DFT results

GaZn<sub>2</sub>Ta (space group P4/mmm) / r²SCAN / lightness (L*) 74 / CIE 1976 a* coordinate -3 / b* value -4 / chroma (C*<sub>ab</sub>) 5